Simulation summary

Within DD-r²SCAN, Cu on Zn's site in zinc-blende ZnSe in F-43m (net spin 1 μB at charge 0 and 0 μB at charge -1) (remark: from an extrapolated curve; such barriers missed their lab check, and real ones can be far lower) is found to have a classical hole trapping barrier from configuration-coordinate potential energy curves, defect charge -1 before capture of 0.69 eV.
Within r²SCAN ΔSCF on r²SCAN+rVV10 geometries, a C atom (bonded to 3 H and N; C-N 1.49 Å) of intact adsorbed Zr(NEtMe)4 on clean β-Si3N4(0001) surface (surface concentration Γ = 0.67 nm⁻²) (remark: not checked against measurements; the surface is metastable, as it has a lower form; partly dissociated, with a bond stretched by over 18%) is found to have a C 1s chemical shift relative to C bonded to 3 H and N in gaseous tetrakis(ethylmethylamido)zirconium, averaged over 4 such atoms of -0.32 eV, an initial-state part of the C 1s shift (relative to C bonded to 3 H and N in gaseous Zr(NEtMe)4, a mean over 4 such atoms) of 0.73 eV and a final-state (screening) part of the C 1s shift (relative to C bonded to 3 H and N in gaseous Zr(NEtMe)4, a mean over 4 such atoms) of -1.05 eV.
Within HSE06 ΔSCF on r²SCAN+rVV10 geometries, an N atom (in a molecule with no bond to the surface; bonded to 2 H and N; accepting an H bond from O, donating an H bond to O) of intact adsorbed Me2NNH2 on SiO2(101) (α-cristobalite, single SiOH: 4.9 nm⁻²) (surface concentration Γ = 0.61 nm⁻²) (remark: not checked against measurements) is found to have a core-level N 1s binding-energy shift (relative to N bonded to 2 H and N in gaseous Me2NNH2) of 0.86 eV.
one O atom on free-standing monolayer h-BN with a four-atom hole (one N and its three neighbours) whose 6 rim atoms are replaced by O (at the TS for diffusion through the layer) was studied in r²SCAN+rVV10 (remark: the top is that of leaving the landing site, not of the opening itself; changing places with one of the sheet's atoms may be far easier; within the noise), where its ω_harm of the guest (2nd highest mode, fixed sheet) equals 69 cm⁻¹ and its harmonic wavenumber of the guest with the sheet held still, 3rd highest mode, negative if imaginary equals -29 cm⁻¹.